Simulation summary

TaMo3S5Te3 in Pm, -1.2% biaxial strain in the (001) plane; r2SCAN+rVV10; density of states within about 0.4 eV of the Fermi energy 0.259 states/eV per atom
Zr₂CoNaH₁₁ in C2/m, monoclinic; PBE+U; density of states within about 0.4 eV of the Fermi energy 0.178 states/eV per atom
Mn₃RuTe₈ in R-3, rhombohedral; DFT (r2SCAN); density of states within about 0.4 eV of the Fermi energy 0.580 states/eV per atom; spin polarization near the Fermi level -7.63 %; maximum spin magnetic moment on a single atom 3.291 μ_B
CdGeAs₂ in Amm2, orthorhombic; revPBE; density of states within about 0.4 eV of the Fermi energy 0.272 states/eV per atom
Pd₆TiGe₃Si₃ in P3m1, trigonal, at the lattice parameters of TiCo₆Ge₃Si₃; DFT (PBE); density of states within about 0.4 eV of the Fermi energy 0.430 states/eV per atom; spin polarization near the Fermi level 0.07 %; maximum spin magnetic moment on a single atom 0.272 μ_B
CoNi2Al3 in P21/m; LAK; density of states within about 0.4 eV of the Fermi energy 0.534 states/eV per atom
GeInSb₃Te₇ in P3m1, trigonal; DFT (r2SCAN); density of states within about 0.4 eV of the Fermi energy 0.152 states/eV per atom
Ga₆N₃P₂As in P3m1, trigonal; TPSS; density of states within about 0.4 eV of the Fermi energy 0.072 states/eV per atom
Pt₂Si in Pnnm, orthorhombic; DFT (r2SCAN); density of states within about 0.4 eV of the Fermi energy 0.381 states/eV per atom
Mo₄WTa₃N₄ in P4mm, tetragonal, (001) biaxial strain, ε = -0.75%; DFT-LDA; density of states within about 0.4 eV of the Fermi energy 0.297 states/eV per atom
Ni₂PAsS₂ in P2₁, monoclinic; DFT (PBEsol); density of states within about 0.4 eV of the Fermi energy 0.510 states/eV per atom
Ge2Si5C5 in P3m1, at 1 GPa; GFN1-xTB (tight binding) (remark: doubtful: it relaxed to a cell whose proportions differ from the given one's by over 8%); density of states within about 0.4 eV of the Fermi energy 0.238 states/eV per atom
Mo5B2Si in I4/mcm, at 5 GPa; DFT-LDA; density of states within about 0.4 eV of the Fermi energy 0.621 states/eV per atom
MnFe2 in C2/m, -2.4% biaxial strain in the (010) plane, other dimensions held; DFT (PBEsol); density of states within about 0.4 eV of the Fermi energy 1.204 states/eV per atom; maximum spin magnetic moment on a single atom 1.169 μ_B; mean biaxial stress (tension positive) -13.76 GPa
NbTi₂Zr₄N₇ in R-3m, rhombohedral, +1% (0001) biaxial strain, out-of-plane dimension fixed; DFT (PBE); density of states within about 0.4 eV of the Fermi energy 0.410 states/eV per atom; E_strained − E_unstrained 3.868 meV/atom; mean biaxial stress (tension positive) 5.600 GPa
VNb₂Ti₃N₆ in Amm2, orthorhombic, (001) biaxial strain, ε = +3%; DFT (PBE); density of states within about 0.4 eV of the Fermi energy 0.496 states/eV per atom; E_strained − E_unstrained 32.13 meV/atom; mean biaxial stress (tension positive) 16.75 GPa
Al₂NP in P3m1, trigonal; DFT-LDA; density of states within about 0.4 eV of the Fermi energy 0.178 states/eV per atom
Ti₂VHfO₈ in Cmmm, orthorhombic; DFT (PBEsol) (remark: doubtful); density of states within about 0.4 eV of the Fermi energy 0.274 states/eV per atom; spin polarization near the Fermi level 92.05 %
AgCuIn in Cm, +2% biaxial strain in the (001) plane; DFT (r2SCAN); density of states within about 0.4 eV of the Fermi energy 0.232 states/eV per atom; E_strained − E_unstrained 2.440 meV/atom; mean biaxial stress (tension positive) 0.860 GPa
W₂SnSiO₈ in Imm2, orthorhombic; LAK; density of states within about 0.4 eV of the Fermi energy 0.385 states/eV per atom
WIr3O8 in P2/m; WC; density of states within about 0.4 eV of the Fermi energy 0.504 states/eV per atom
tetragonal Mn2Sb in P4/nmm; DFT (PBE); density of states within about 0.4 eV of the Fermi energy 0.858 states/eV per atom; maximum spin magnetic moment on a single atom 3.320 μ_B [lab value: ordered moment 2.13 μB (Cu2Sb type, for Mn, Mn I site)]
ordered Sb₂Se₀.₅S₀.₅ in P-3m1, trigonal; r2SCAN+D3(BJ) (remark: doubtful); density of states within about 0.4 eV of the Fermi energy 0.411 states/eV per atom
Au₃Ba₂Sb₃O₈ in R32, rhombohedral; WC; density of states within about 0.4 eV of the Fermi energy 0.376 states/eV per atom
ordered Hf₀.₇₅Ti₀.₂₅Te₂ in P2/m, monoclinic; PBE+D3(BJ); density of states within about 0.4 eV of the Fermi energy 0.334 states/eV per atom
Al₉HgMnMo in P-6m2, hexagonal; DFT (PBE); density of states within about 0.4 eV of the Fermi energy 0.607 states/eV per atom
Mo₂WTaN₂ in P2₁/m, monoclinic, +1.5% uniaxial deformation along [100]; DFT (PBEsol); density of states within about 0.4 eV of the Fermi energy 0.329 states/eV per atom; σ (uniaxial, tension positive) 5.737 GPa
Mo₃WSTe₇ in Pm, monoclinic, shear strain of +4.5% between the [010] and [001] directions; LAK; density of states within about 0.4 eV of the Fermi energy 0.253 states/eV per atom
GaB5P3As3 in P3m1, +1.5% uniaxial strain along [0001], other dimensions held; DFT (r2SCAN); density of states within about 0.4 eV of the Fermi energy 0.164 states/eV per atom
Sb in P4/mmm; DFT (PBE); density of states within about 0.4 eV of the Fermi energy 0.501 states/eV per atom
AlW₂Hf₂C₃ in P-3m1, trigonal, (0001) biaxial strain, ε = +3%; DFT (r2SCAN); density of states within about 0.4 eV of the Fermi energy 0.305 states/eV per atom; mean biaxial stress (tension positive) 12.26 GPa
NbHfPb₂O₆ in Fm-3m, cubic; DFT (PBEsol); density of states within about 0.4 eV of the Fermi energy 0.379 states/eV per atom